Computed values

formula & symmetry & system & method & remark & result \\
\hline
Ni$_{5}$Ti & Cmmm, No. 65 & uniaxial [001] strain of -3% & MACE-MPA-0 (machine-learned potential) & - & min. optical phonon freq. at Γ (imag. as negative) 141.6 cm⁻¹ \\
MoW$_{2}$Ta$_{2}$ & I4mm, No. 107 & under uniaxial strain of +3% in the [100] direction, other dimensions fixed & SevenNet-l3i5 (machine-learned potential) & - & min. optical phonon freq. at Γ (imag. as negative) 76.31 cm⁻¹ \\
Cd$_{7}$S$_{2}$Se$_{3}$Te$_{2}$ & R3m, No. 160 & - & r2SCAN meta-GGA & - & min. optical phonon freq. at Γ (imag. as negative) 17.73 cm⁻¹; average κ$_{L}$ at 300 K 3.680 W/m·K; in-plane (⊥ c) lattice thermal conductivity at 300 K 3.933 W/m·K; c-axis lattice thermal conductivity at 300 K 3.174 W/m·K; average lattice thermal conductivity of the isotopically pure crystal at 300 K 3.731 W/m·K \\
MnSnBa$_{2}$O$_{6}$ & Fm-3m, No. 225 & - & HSE06 hybrid DFT & not the ground state & min. optical phonon freq. at Γ (imag. as negative) 133.4 cm⁻¹ \\
TaBa$_{2}$CsO$_{5}$ & Immm, No. 71 & - & r2SCAN meta-GGA & - & min. optical phonon freq. at Γ (imag. as negative) 57.98 cm⁻¹; average high-frequency dielectric constant 3.984; zero-frequency electronic refractive index (directional average) 1.996 \\
Zr2N & P42/mnm & - & DFT (PBEsol) & - & min. optical phonon freq. at Γ (imag. as negative) 51.91 cm⁻¹ \\
Sr2AuO4 & I4/mmm & on the lattice of Sr2CuO4 & r2SCAN meta-GGA & - & min. optical phonon freq. at Γ (imag. as negative) 113.9 cm⁻¹ \\
CdN$_{6}$ & C2, No. 5 & under uniaxial strain of +2.4% in the [100] direction, other dimensions fixed & r2SCAN meta-GGA & - & min. optical phonon freq. at Γ (imag. as negative) 49.02 cm⁻¹; average high-frequency dielectric constant 3.283; zero-frequency electronic refractive index (directional average) 1.812 \\
LAO & Imma, No. 74 & using the YAlO$_{3}$ cell parameters & PET-OMAD-S (machine-learned potential) & - & min. optical phonon freq. at Γ (imag. as negative) -59.00 cm⁻¹ \\
niobium diarsenide & P6$_{4}$22, No. 181 & - & DFT (PBEsol) & - & min. optical phonon freq. at Γ (imag. as negative) 100.2 cm⁻¹ \\
copper aluminum telluride & Pm, No. 6 & at 0.5 GPa & HSE06+D3(BJ) & doubtful & min. optical phonon freq. at Γ (imag. as negative) 52.41 cm⁻¹ \\
antimony sulfobromide & P3m1, No. 156 & - & r²SCAN+D3(BJ) & - & min. optical phonon freq. at Γ (imag. as negative) 71.14 cm⁻¹ \\
Hf2SnTiO8 & Cmm2 & - & DFT (PBEsol) & - & min. optical phonon freq. at Γ (imag. as negative) 87.08 cm⁻¹ \\
SnGeO$_{2}$ & P4mm, No. 99 & -4.5% (001) biaxial strain, out-of-plane dimension fixed & r²SCAN+rVV10 & - & min. optical phonon freq. at Γ (imag. as negative) 129.4 cm⁻¹ \\
Pt$_{3}$HfB & Pm-3m, No. 221 & - & DFT (PBEsol) & - & min. optical phonon freq. at Γ (imag. as negative) -112.3 cm⁻¹ \\
Sn$_{2}$ZnPb$_{3}$S$_{6}$ & C2/m, No. 12 & - & DFT (PBEsol) & - & min. optical phonon freq. at Γ (imag. as negative) -87.92 cm⁻¹ \\
cubic double perovskite strontium aluminum tantalate & - & - & DFT (PBEsol) & - & min. optical phonon freq. at Γ (imag. as negative) -48.99 cm⁻¹ \\
SnRb$_{2}$H$_{6}$ & P-3m1, No. 164 & using the K$_{2}$SnH$_{6}$ cell parameters & r2SCAN meta-GGA & - & min. optical phonon freq. at Γ (imag. as negative) 85.43 cm⁻¹ \\
PdKRbBr$_{4}$ & Pmmm, No. 47 & - & HSE06 hybrid DFT & - & min. optical phonon freq. at Γ (imag. as negative) 43.67 cm⁻¹ \\
Mn3Ga & Fm-3m & - & HISS & - & min. optical phonon freq. at Γ (imag. as negative) 135.0 cm⁻¹ \\
BaAu2Sn2 & I4/mmm & on the lattice of BaAu2Ga2 & SOGGA & - & min. optical phonon freq. at Γ (imag. as negative) 50.96 cm⁻¹ \\
Ga7P2As4Sb & R3m & - & MACE-MPA-0 (machine-learned potential) & - & min. optical phonon freq. at Γ (imag. as negative) 31.49 cm⁻¹ \\
bismuth sodium titanate & Imm2, No. 44 & - & MACE-MPA-0 (machine-learned potential) & - & min. optical phonon freq. at Γ (imag. as negative) -98.91 cm⁻¹ \\
Ca$_{5}$SrP$_{3}$At$_{3}$ & Cm, No. 8 & at 4.5 GPa & DFT (PBEsol) & - & min. optical phonon freq. at Γ (imag. as negative) 59.44 cm⁻¹; average high-frequency dielectric constant 7.155; zero-frequency electronic refractive index (directional average) 2.675 \\